First-principles data

* Pb3MoO6 (space group C2/c): HSE06, with r²SCAN's spin-orbit correction calculated energy gap of the photodiode's absorbing layer 3.06 eV
* InAsSe (space group Pnma): HSE06, with r²SCAN's spin-orbit correction calculated energy gap of the photodiode's absorbing layer 1.24 eV
* 6H-perovskite Ba₃MgSb₂O₉, wavelength: 213, thickness: 1200, diameter: 40, bias: 3, gap: HSE06, bands: semilocal, electron mobility: 200: HSE06, with r²SCAN's spin-orbit correction (remark: with an input set by hand) calculated energy gap of the photodiode's absorbing layer 4.83 eV
* SiTe (space group Cmc2₁): HSE06, with r²SCAN's spin-orbit correction calculated energy gap of the photodiode's absorbing layer 0.93 eV
* YBiSe₃ (space group R3m): HSE06, with r²SCAN's spin-orbit correction calculated energy gap of the photodiode's absorbing layer 0.76 eV
* scheelite-type SrWO₄: HSE06, with r²SCAN's spin-orbit correction calculated energy gap of the photodiode's absorbing layer 6.02 eV
* GeSbSe (space group Pnna): HSE06, with r²SCAN's spin-orbit correction calculated energy gap of the photodiode's absorbing layer 1.42 eV
* Ba₃Sb₂S₇ (space group C2/c): HSE06, with r²SCAN's spin-orbit correction calculated energy gap of the photodiode's absorbing layer 2.76 eV
* NaCd₂BO₄ (space group I4̄2m): HSE06, with r²SCAN's spin-orbit correction calculated energy gap of the photodiode's absorbing layer 2.74 eV
* Bi₃InSe₆ (space group R3m): HSE06, with r²SCAN's spin-orbit correction calculated energy gap of the photodiode's absorbing layer 0.37 eV
* Rb₂Nb₃Cl₉ (space group C2/m): HSE06, with r²SCAN's spin-orbit correction calculated energy gap of the photodiode's absorbing layer 1.53 eV
* BaO₃ (space group Aea2): HSE06, with r²SCAN's spin-orbit correction calculated energy gap of the photodiode's absorbing layer 4.49 eV
* Ba2YAg5S6 (space group C2/m): HSE06, with r²SCAN's spin-orbit correction calculated energy gap of the photodiode's absorbing layer 2.24 eV
* NaAlP2S6 (space group Fdd2): HSE06, without spin-orbit coupling calculated energy gap of the photodiode's absorbing layer 3.71 eV
* Mg₂ZnO₃ (space group Immm), wavelength: 193, thickness: 1200, diameter: 40, bias: 3, gap: HSE06, bands: semilocal: HSE06, without spin-orbit coupling calculated energy gap of the photodiode's absorbing layer 4.76 eV
* CsHg2Br4 (space group P1): HSE06, with r²SCAN's spin-orbit correction calculated energy gap of the photodiode's absorbing layer 2.92 eV